Calculations on CsCoO2 (I-42d, #122) (element: Co) with r²SCAN+U+V yield a mean U by linear response in r2SCAN of 6.75 eV and a mean V to the ligands by linear response in r2SCAN of 1.90 eV. With DFT-PBE, we obtain for Ni2ZnSn (Fm-3m, #225) a formation energy of -0.18 eV per atom. Calculations on Cs3LaCl6 (Fm-3m, #225) with DFT (r2SCAN) yield a density of 2.84 g/cm³, an energy above competing phases of 85 meV/atom and a cohesive energy of 3.81 eV/atom. Calculations on Fe5GeTe2 (I4/mmm, #139) with r²SCAN+rVV10 yield a largest atomic moment of 2.73 μB, a magnetisation of 1.10 T, a size of the spin polarisation at Fermi level of 11 % and a lead of parallel spins over the best other order of 4 meV per magnetic atom. With r²SCAN+rVV10, we obtain for K3LiTi4O10 (Cmcm, #63) a volume of 13.1 Å³ per atom. With r²SCAN+rVV10, we obtain for La2GdO4Br (P4/mmm, #123) (remark: the magnetic order is undecided) a largest atomic moment of 6.90 μB, a magnetisation of 0.00 T and a lead of parallel spins over the best other order of -0.3 meV per magnetic atom. With r²SCAN+U, we obtain for RbMnF4 (P21/c, #14) (remark: the magnetic order is undecided) a largest atomic moment of 3.27 μB, a magnetisation of 0.51 T and a lead of parallel spins over the best other order of 0.0 meV per magnetic atom. Experiment gives RbMnF4 (P21/c) an ordered moment of 2.47 μB (for Mn, low temperature, neutron diffraction). With hybrid DFT (HSE06), we obtain for K2FeSe2 (Ibam, #72) a largest atomic moment of 3.49 μB, a magnetisation of 0.00 T and a lead of parallel spins over the best other order of -1 meV per magnetic atom. Calculations on PmRhIn5 (P4/mmm, #123) with DFT (r2SCAN) yield a density of 8.36 g/cm³, an energy above competing phases of -29 meV/atom and a states at Fermi level of 0.30 per eV per atom. With DFT (r2SCAN), we obtain for potassium metaplumbate (Pnma, #62) a magnetic moment of 0.00 μB per atom. With hybrid DFT (HSE06), we obtain for BaMgSbF (P4/nmm, #129) a magnetic moment of 0.00 μB per atom. With r²SCAN+U, we obtain for Cr2VO4 (I41md, #109) a density of 4.82 g/cm³ and an energy above competing phases of 91 meV/atom. Calculations on Cu3Ru4O12 (P-1) with DFT (r2SCAN) yield a calculated band gap of 0.00 eV. With DFT (r2SCAN), we obtain for CoGa3 (P42/mnm) a magnetic moment of 0.00 μB per atom. With r²SCAN+rVV10, we obtain for Mn2O(PO4) (C2/c, #15) a largest atomic moment of 4.12 μB, a magnetisation of 0.00 T and a lead of parallel spins over the best other order of -55.6 meV per magnetic atom. Calculations on VCrP (P4/nmm, #129) with DFT-PBE yield a magnetic moment of 0.00 μB per atom. With r²SCAN+rVV10, we obtain for La2SnS5 (Pbam, #55) a volume of 22.5 Å³ per atom. Calculations on Ba2Mn3FeSb4 (Cmme, #67) with DFT (r2SCAN) yield a largest atomic moment of 4.15 μB, a magnetisation of 0.00 T and a lead of parallel spins over the best other order of -221 meV per magnetic atom. Calculations on stannic fluoride (Ccce, #68) with r²SCAN+rVV10 yield a formation energy of -2.62 eV per atom. As measured, SnF4 (I4/mmm) has a formation enthalpy of -1188 kJ/mol, or -2.463 eV/atom (298.15 K). Calculations on LiMg2InS4 (Pmn21, #31) with hybrid DFT (HSE06) yield a calculated band gap of 3.87 eV. With DFT-PBE, we obtain for RhPS (P213, #198) a density of 6.00 g/cm³, an energy above competing phases of -172 meV/atom and a cohesive energy of 4.83 eV/atom. Experiment gives RhPS (pyrite type) a density of 6.14 g/cm³ (298 K, X-ray density). With diffusion Monte Carlo on cohesion (with LDA's fixed nodes), we obtain for Y2CBr2 (P-3m1) a cohesive energy by diffusion Monte Carlo of 5.31 eV per atom. With r²SCAN+U, we obtain for Co5Mn2O8 (Immm) a formation energy of -1.48 eV per atom. Calculations on KRu3O8 (P-3m1, #164) with the learned potential PET-MAD, at its own relaxed structure and not DFT's yield a volume, as a learned potential alone relaxes it of 15.40 Å³ per atom, a formation energy, as a learned potential alone relaxes it of -1.001 eV per atom and an energy above rivals, as a learned potential alone relaxes it of 189 meV per atom.